Computed values

With TASK on r2SCAN+rVV10 geometries, we obtain for C-substituted 2H-MoS2 (P63/mmc, 2.08% of S replaced, N_C = 7.7×10²⁰ cm⁻³) (layered crystal in bulk form, neutral dopant superlattice, r2SCAN+rVV10 cell parameters of the undoped host, SOC excluded) (remark: not checked against measurements) an energy of the conduction valley at K relative to the valley between Γ and K (undoped host) of -0.071 eV and a change on doping in the energy of the conduction valley at K relative to the valley between Γ and K of -0.084 eV.

Calculations on a Zn atom (bonded to 5 O at 1.98 to 2.23 Å) in In-Zn-O in the amorphous phase (In:Zn at. ratio 1:5) (non-defective cell, melt-quench realization 5) with LAK on r2SCAN geometries (remark: such values missed their lab check; a learned potential made the glass) yield a quadrupole coupling C_Q of ⁶⁷Zn of 13.9 MHz.

Calculations on the band of the antisymmetric Zn-O stretch of O bonded to two Zn and Zr (one mode per cell) at the reacting site before the step O-ZrCl3* + H2O → O-ZrCl2(OH)* + HCl (earlier: ZrCl4 binds at O-H and loses Cl as HCl) on a-InGaZnO4 surface at a coverage of 6.9 OH/nm² (1.2 nm² surface cell) with r2SCAN+rVV10 (remark: such values missed their lab check in r2SCAN+rVV10; one small patch, and a learned potential made the glass; other bonds also changed, which the equation doesn't show; less sure, as it couples to atoms that were held) yield a harmonic wavenumber of 446 cm-1 and a harmonic wavenumber with D in place of H of 445 cm-1.

With r2SCAN, we obtain for an In atom (bonded to 6 O; to 5 O without the defect; 3.38 Å from the defect) at an O vacancy with one H 3.6 Å away (charge -1; as H on metal; the missing O was bonded to 1 In and 2 Ga; the metals nearest to the vacant site are In at 1.5 Å, Ga at 1.7 Å, In at 2.5 Å, Ga at 3.0 Å and Ga at 3.3 Å) in In-Ga-O in the amorphous phase (In:Ga at. ratio 1:2) (remark: not checked against measurements; a learned potential made the glass; metals trap two of the electrons, and in HSE06 such forms are almost never as stable as charge +1; without the cell's charged background, about 0.2 eV higher per unit of positive charge; with the core hole its sign may differ) an initial-state In 1s binding-energy shift (relative to its element's mean in the defect-free film) of 0.38 eV and an initial-state In 1s binding-energy shift (relative to the same atom without the defect) of 0.27 eV.

Calculations on Bi on Y's site in cubic Y2O3 [Ia-3] (charge +1, spin 1/2, on the Y site with 6 O at a mean 2.28 Å, about S6 symmetry, nucleus: Y with 6 O at 2.28 to 2.30 Å, 5.31 Å from the atom with the most spin, mean of 6 alike) with PBEsol on HSE06 geometries (remark: this charge is never the stable one) yield a net spin on the atom (in its Voronoi cell) of 0.001 electrons.

With r2SCAN on r2SCAN+rVV10 geometries, we obtain for an F atom (in F4W; bonded to W, and to W of the surface; F-W 1.99 Å, F-surface W 2.12 Å) of the adsorbed product of the step WF5* → WF4* + F* (earlier: WF6 dissociates at its bond to F) on clean W(110) surface (surface concentration Γ = 0.88 nm⁻²) (remark: the product may have lower forms) a Bader charge of F (ground state) of -0.69 e, a Bader charge of F (with the core hole, counting its charge) of -0.05 e and an adsorbate's gain of Bader electrons with the core hole (which overstates the charge transfer) of 0.63.

With PBEsol on r2SCAN+rVV10 geometries, we obtain for a short-circuited LaNiO3(001)/HfO2(001)/LaNiO3(001) capacitor with a polar Pca2_1 film and NiO2-terminated electrodes (thickness 8 cation planes, electrode cubic perovskite LaNiO3 matched to the film lattice, ideal abrupt monodomain model, polarization measured from the cubic fluorite reference) (remark: not checked against measurements; the electrode is strained by up to 6.6%; an electrode reconstructed; sensitive to spin; a band edge is near the Fermi level in r2SCAN+rVV10, so carriers may spill into the film) an out-of-plane electric field in the film (negative if it opposes the polarization) of -0.2 MV/cm.

Calculations on the reaction Rh(MeCp)(chd)* → Rh(MeCp)* + chd* on Rh(111) precovered with 5.7 NH per nm² (1.57 nm² cell, chd: 1,3-cyclohexadiene) with RPBE//rev-vdW-DF2 (remark: DFT didn't follow the whole path; the reactant is unbound in this method, so this means little) yield an activation barrier from the adsorbed reactant of 1.60 eV.

Calculations on a S interstitial in Ta2N [P-31m] (lowest-energy site, S referenced to H2S with H2 as by-product) with PBEsol on rescaled r2SCAN geometries (remark: not checked against measurements; the lowest interstitial has a host atom off its site, which may take a high barrier to reach; in the undisturbed crystal it would dissolve less, bind to vacancies more strongly and perhaps move faster) yield a solution energy (without zero-point energy) of 2.70 eV and a solution energy (with zero-point energy from r2SCAN) of 2.65 eV.

Calculations on a Zn atom (bonded to 4 O; 3.96 Å from the defect) at an O vacancy holding one H (charge +1; as H on metal; the missing O was bonded to 2 In and 2 Zn; nearest metals In at 1.8 Å, In at 2.1 Å, Zn at 2.4 Å, Zn at 2.7 Å and Zn at 2.9 Å) in a-In–Ga–Zn–O with cation ratio In:Ga:Zn = 5:1:6 with r2SCAN (remark: not checked against measurements; a learned potential made the glass; includes a lasting rearrangement of the glass; without the cell's charged background, about 0.2 eV higher per unit of positive charge; with the core hole its sign may differ) yield an initial-state Zn 1s binding-energy shift (relative to its element's mean in the defect-free film) of 0.05 eV and an initial-state Zn 1s binding-energy shift (relative to the same atom without the defect) of -0.06 eV.

Calculations on PtSSe (S-Pt-Se from the top) on PtSe2 halfway between AbC AcB and AbC BaC stacking (atomic planes listed from the bottom, A/B/C for anions, layers strained to share one in-plane unit cell) with optB86b-vdW (remark: not checked against measurements; sensitive to the choice of valence shells) yield an energy relative to AbC AcB stacking of 26.31 meV per unit cell and an interlayer spacing between the facing atomic planes of 3.032 Å.

Calculations on a Sc-on-Si substitution neighboring a Ti-on-Si substitution in 4H-SiC (4H host, defect of charge -1 at the Si site having 4 C atoms between 1.88 and 1.89 Å away) with r2SCAN yield a Bader charge of C (one atom 1.3 Å from the defect's centre) of -2.33 e, a Bader charge of C (mean over 2 atoms 2.5 Å from the defect's centre) of -2.54 e, a Bader charge of C (mean over 2 atoms 2.6 Å from the defect's centre) of -2.65 e, a Bader charge of Si (mean over 2 atoms 2.7 Å from the defect's centre) of 2.75 e, a Bader charge of C (one atom 3.4 Å from the defect's centre, the lower in value of 2 sorts there) of -2.72 e and a Bader charge of C (one atom 3.4 Å from the defect's centre, the higher in value of 2 sorts there) of -2.52 e.